Computed values

Crystal  Space group  Case  Method  Remark  Result
Ge11Si  R3  neutral Ge vacancy (site 6 of 7), 48-atom cell, Si-rich  SG4  doubtful: it includes the strain energy of another functional's geometry  E_form 2.37 eV
tetragonal AuGaZr4  P4/mcc  neutral Au interstitial, 24-atom supercell, referenced to the pure elements  r²SCAN  -  E_form 1.92 eV
tetragonal H4KMgRb(100)  I4mm  slab thickness = 6.1 Å  PBEsol  -  ionization potential (IP) 3.44 eV
tetragonal AuMg4Pd5(101)  P4/mmm  slab thickness = 12.6 Å  r²SCAN+SOC  -  density of electronic states g(E) within roughly 0.2 eV on either side of the Fermi level 0.302 states/eV per atom
NbW  -  (111) film, about 7 Å thick, with V for the outermost Nb  r²SCAN  -  magnetization M 0.70 μB/atom
RhPt2Bi4  C2/m  -  r²SCAN+D3(BJ)-ATM  -  calculated E_g 0.00 eV
MnCo4  I4/m  (110) surface, 7.7 Å film  BEEF-vdW  -  magnetization M 2.07 μB/atom
tetragonal Cu4GaLa2Zn3  P-4m2  neutral Ga interstitial, 30-atom supercell, referenced to the pure elements  PBEsol  -  E_form 0.46 eV
tetragonal AlFeGe  P4_2/mmc  Ni substitutional on Fe, 1-in-8 replacement  SOGGA  -  density of electronic states g(E) within roughly 0.4 eV on either side of the Fermi level 0.627 states/eV per atom
cubic AgAuSn  F-43m  neutral Ag-site vacancy, 24-atom supercell, referenced to the pure elements  HSE06  doubtful: it includes the strain energy of another functional's geometry  E_form 0.57 eV
monoclinic Ga6N5Sb  Pm  neutral N-site vacancy (site 5 of 5), 24-atom supercell, referenced to the pure elements  r²SCAN+SOC  doubtful  E_form 2.07 eV
cubic Co7Cr  Fm-3m  -  r²SCAN+rVV10  -  density of electronic states g(E) within roughly 0.4 eV on either side of the Fermi level 0.901 states/eV per atom; DOS spin polarization near E_F -7.66 %; maximum site-projected spin moment 2.236 μ_B
chalcopyrite AlCuS2  -  Zr substitutional on Al, 1-in-10 replacement  DD-r²SCANH  -  calculated energy separation between the highest filled and lowest empty states 1.962 eV; net magnetic moment of the simulation cell (spin only) 1 μ_B; maximum site-projected spin moment 0.572 μ_B
zinc-blende BeS  -  Sb substitutional on S, 1-in-27 replacement  mBEEF  doubtful: it includes the strain energy of another functional's geometry  substitution energy E_sub 5.11 eV
MnAgAl2  P4/mmm  (110) surface, 3.9 Å film  r²SCAN+SOC  doubtful  density of electronic states g(E) within roughly 0.2 eV on either side of the Fermi level 0.572 states/eV per atom
orthorhombic Hf4Sc3Zr4  Immm  -  PBEsol  without LO-TO splitting  highest phonon wavenumber at q = 0 (without LO–TO splitting) 190 cm-1
tetragonal Fe2O3Pr2Se2  I4/mmm  -  HSE06  doubtful  calculated E_g 1.05 eV
La3HfBi5  P63/mcm  Y substituting for La, 1 in 12  PBEsol  -  substitution energy E_sub 0.53 eV
hexagonal Ba3O9Ru2Zr  P6_3/mmc  Sn substitutional on Ru, 1-in-4 replacement  LDA  -  density of electronic states g(E) within roughly 0.4 eV on either side of the Fermi level 0.444 states/eV per atom
tetragonal Ni4Pd3Pt(100)  I4/mmm  slab thickness = 9.4 Å  r²SCAN  -  surface energy σ 1.97 J m-2
cubic Ba2InO6Pt  Fm-3m  C substitutional on O, 1-in-24 replacement  HSE06  -  density of electronic states g(E) within roughly 0.4 eV on either side of the Fermi level 0.360 states/eV per atom
rhombohedral InNi8Sc3  R3m  Mg substitutional on In, 1-in-4 replacement  r²SCAN  -  lattice parameter a 4.832 angstrom; c lattice constant 23.73 angstrom; doped-site bond distance d_avg, averaged over the 16 nearest neighbours 2.854 angstrom; change in cell volume per atom -0.275 %
trigonal Br6GePb2  P-31m  2D form, 4 monolayers  SG4  -  ionization potential (IP) 6.05 eV
triclinic InSb5Te9  P1  neutral Te-site vacancy (site 3 of 9), 30-atom supercell, referenced to the pure elements  optPBE-vdW  doubtful: it includes the strain energy of another functional's geometry  E_form 1.41 eV
orthorhombic Co2Mg3Y2(100)  Cmmm  slab thickness = 5.6 Å  HISS  -  density of electronic states g(E) within roughly 0.2 eV on either side of the Fermi level 0.595 states/eV per atom
tetragonal CoMnSe2  P-4m2  -  r²SCAN+rVV10  -  density of electronic states g(E) within roughly 0.2 eV on either side of the Fermi level 0.768 states/eV per atom; ⟨v_F⟩ 3.384 10⁵ m/s; DOS spin polarization near E_F 1.45 %; maximum site-projected spin moment 3.680 μ_B
monoclinic AuCoHf2  P2_1/m  -  HSE06  -  calculated E_g 0.00 eV
rhombohedral ordered In0.5Ga0.5As(11-20)  R-3m  slab thickness = 7.7 Å  r²SCAN+SOC  -  density of electronic states g(E) within roughly 0.2 eV on either side of the Fermi level 0.245 states/eV per atom
monoclinic MgN6Ti5(010)  C2/m  slab thickness = 4.5 Å  HSE12s  -  electron work function 3.38 eV
hexagonal GaHf4InN2  P-6m2  As substitutional on N, 1-in-8 replacement  r²SCAN  -  lattice parameter a 3.280 angstrom; c lattice constant 14.33 angstrom; doped-site bond distance d_avg, averaged over the 6 nearest neighbours 2.471 angstrom; change in cell volume per atom 3.939 %
tetragonal Pd2PtSc  P4/mmm  neutral Pt on the Pd site, 32-atom supercell, referenced to the pure elements  HSE06  doubtful: it includes the strain energy of another functional's geometry  E_form -0.21 eV
orthorhombic Ag5Pt7  Pmm2  neutral Pt on the Ag site (next to 5 Ag and 7 Pt), Pt-rich case, periodic cell with 36 atoms  HSE06  doubtful: it includes the strain energy of another functional's geometry  E_form 0.14 eV